Computed values

LiV2O5 (Pmmn)
functional: r²SCAN+rVV10
magnetic moment: 0.1 μB per atom

Fe3AsO7 (R3m), ferromagnetic (0001) sheets with alternating magnetization
functional: PBE+U
magnetic moment: 0.0 μB per atom

SrTi2HfO6 (R32), at 3 GPa
functional: r2SCAN
magnetic moment: 0.2 μB per atom

MnB2 (P6/mmm), (0001) biaxial strain, ε_∥ = +3%, ε_⊥ = 0
functional: AM05
magnetic moment: 0.0 μB per atom
measured: unstrained MnB2 (AlB2 type, P6/mmm): saturation moment per atom 0.0633 μB

CrNiSe2 (P-3m1), uniaxially strained by -0.8% along [1-100]
functional: r2SCAN
magnetic moment: 0.5 μB per atom

VTaO4 (Cmmm), +1% biaxial strain parallel to (100)
functional: LDA
magnetic moment: 0.3 μB per atom

Ti3CuAl2 (P2/m)
functional: PBE
magnetic moment: 0.1 μB per atom

Ag2MnSiO4 (P-3m1), +1.5% biaxial strain parallel to (0001)
functional: PBE+D3(BJ)
magnetic moment: 0.3 μB per atom

KCrP2O7 (C2)
functional: HSE06
magnetic moment: 0.3 μB per atom

Ba2MnCdO4 (P4/mmm)
functional: optB86b-vdW+U
magnetic moment: 0.0 μB per atom

ZrVN2 (P4/mmm)
functional: WC
remark: doubtful
magnetic moment: 0.2 μB per atom

Ca2LaRuO6 (R-3)
functional: HSE06@PBE
magnetic moment: 0.3 μB per atom

Hf3V2Te10 (P-3m1)
functional: PBE+D3(BJ)
magnetic moment: 0.2 μB per atom

NiCoAl (F-43m)
functional: PW91
magnetic moment: 0.4 μB per atom

K3CrF6 (Fm-3m)
functional: PBEsol
magnetic moment: 0.3 μB per atom

Ru3Si (Fm-3m)
functional: RPBE+SOC
magnetic moment: 0.4 μB per atom

EuPt2C2 (Fddd)
functional: PBE+U
magnetic moment: 1.4 μB per atom

LaYCo2Ge4 (Immm)
functional: PBE
magnetic moment: 0.0 μB per atom

V2TaNbO8 (Pm), spins ferromagnetic
functional: LDA
magnetic moment: 0.3 μB per atom

MgMnBi (F-43m)
functional: optB86b-vdW
magnetic moment: 1.2 μB per atom

Cu2V3TaO8 (R-3m)
functional: PBE+U
magnetic moment: 0.4 μB per atom

Ba3TaTi2O9 (P4/mmm)
functional: r2SCAN
magnetic moment: 0.1 μB per atom

Fe6AgSn4 (R-3m)
functional: PBEsol
magnetic moment: 1.1 μB per atom

Rb2Sb2Co2O7 (C2/m)
functional: r2SCAN
magnetic moment: 0.0 μB per atom

TiNbO4 (R-3m), constrained to the HfNbO4 lattice
functional: SCAN
magnetic moment: 0.2 μB per atom

Sr2ZrVO6 (P4/mmm)
functional: PBEsol
magnetic moment: 0.1 μB per atom

Ti2Nb3CrN6 (Cm)
functional: PBE
magnetic moment: 0.2 μB per atom

VSnTe4 (P2/m)
functional: LDA
magnetic moment: 0.0 μB per atom

Sc2CrPdSi3 (Pnma)
functional: PBE
magnetic moment: 0.0 μB per atom

Mn3VO4F3 (R3)
functional: r2SCAN
magnetic moment: 0.0 μB per atom

Cd2MnTe3 (Cm)
functional: LDA
magnetic moment: 0.0 μB per atom

MnRhNiGe (F-43m)
functional: PBEsol
magnetic moment: 1.0 μB per atom